{"formula": "epsilon-cadmium iodate", "xc": "r2SCAN", "net magnetic moment [μB/atom]": 0.00}
{"formula": "SbAsO4", "sg": "P21/m", "xc": "a calculation of effective masses (r²SCAN on HSE06's structure, without spin-orbit coupling)", "hole mass in the lightest direction [mₑ]": 0.45, "hole mass in the heaviest direction [mₑ]": 5.36, "holes' distance to the next band at their edge [eV]": 0.04, "electrons' least distance to the next band, among the states near their edge [eV]": 0.00, "holes' least distance to the next band, among the states near their edge [eV]": 0.00}
{"formula": "TiThBr4Cl4", "sg": "I-4", "xc": "r²SCAN+rVV10", "density [g/cm³]": 3.95, "cohesive energy [eV/atom]": 4.05}
{"formula": "AlPd2Li2", "sg": "R-3m", "xc": "r2SCAN", "share of sunlight that a flat surface absorbs [%]": 29, "plasmonic quality −ε1/ε2 at 350 nm": 0.51, "reflectance at 350 nm [%]": 47, "transmittance of daylight through a film 10 nm thick [%]": 36, "contrast of the reflectance between polarisations at 350 nm [points]": 3, "ratio of the second-greatest to the greatest of the three principal plasma energies": 1}
{"formula": "K4SrU3O12", "sg": "Im-3m", "xc": "HSE06", "calculated band gap [eV]": 4.01}
{"formula": "ReTi3Li2Si3", "sg": "Amm2", "xc": "r2SCAN", "density [g/cm³]": 5.49, "energy above competing phases [meV/atom]": 147, "cohesive energy [eV/atom]": 4.78, "states at Fermi level [per eV per atom]": 0.53}
{"formula": "Ir2ZnSe4", "sg": "Fd-3m", "xc": "r²SCAN+rVV10", "lowest optical vibration at Γ [cm⁻¹]": 89, "top vibration frequency [cm⁻¹]": 254}
{"formula": "Sc2KCsO4", "sg": "Pm", "xc": "r2SCAN", "formation energy [eV/atom]": -2.87}